{"formula": "bilayer of BiTeCl (Te-Bi-Cl from the bottom) on BiTeCl (Cl-Bi-Te from the bottom) sliding from AcB CaB to AcB AbC stacking", "case": "stacking sequence read from the bottom up, capital letters denote anions", "xc": "DFT (LDA)", "remark": "the same calculation in r2SCAN+rVV10 missed its lab check", "Frenkel–Kontorova soliton width for a shear wall [nm]": 2.34}
{"formula": "bilayer of H-WSeTe (Se-W-Te from the bottom) on H-WSeTe (Te-W-Se from the bottom) sliding from AbA BcB to AbA CaC stacking", "case": "stacking sequence read from the bottom up, capital letters denote anions", "xc": "DFT (LDA)", "remark": "the same calculation in r2SCAN+rVV10 missed its lab check", "Frenkel–Kontorova soliton width for a shear wall [nm]": 3.56}